First-principles data

[r2SCAN50] orthorhombic Mg5CdO6 (#38), on the lattice of Mg5ZnO6: computed smallest direct gap = 7.486 eV
[BEEF-vdW] tetragonal BaMn2Bi2 (#139), at 1.5 GPa: computed smallest direct gap = 0.434 eV
[DFT-r2SCAN] trigonal ScCu2GaO4 (#164), +1.5% biaxial strain in the (0001) plane: computed smallest direct gap = 1.872 eV
[DFT-HSE06] trigonal Be2CdZn3Te6 (#156), +1.5% shear strain between [1-100] and [11-20]: computed smallest direct gap = 2.155 eV, energy relative to the unstrained cell = 0.525 meV/atom, shear stress = 0.401 GPa
[DFT-HSE06] rhombohedral CdTlAs3O6 (#146): computed smallest direct gap = 4.063 eV
[DFT-r2SCAN] triclinic SnGe3O4 (#1): computed smallest direct gap = 2.332 eV
[DFT-HSE06] rhombohedral Pb2TeI2 (#166): computed smallest direct gap = 2.011 eV
[r2SCANh] Cu2TiF6 (P-31m): computed smallest direct gap = 1.617 eV
[DFT (LDA)] ullmannite-type IrSbSe: computed smallest direct gap = 1.394 eV
[HISS] monoclinic Pb5SnTe6 (#12): computed smallest direct gap = 0.991 eV, hole mass (harmonic mean over directions) = 0.107 m_e, shear modulus (Hill average) = 28.97 GPa, Young's modulus (Hill average) = 71.39 GPa, Poisson's ratio (Hill average) = 0.232, longitudinal speed of sound in a polycrystal = 3.256 km/s
[DFT-HSE06] monoclinic potassium bisulfide (#11), +2.4% biaxial strain in the (001) plane, other dimensions held: computed smallest direct gap = 4.254 eV
[HISS] trigonal CsYHgBr6 (#149), at 2 GPa: computed smallest direct gap = 3.538 eV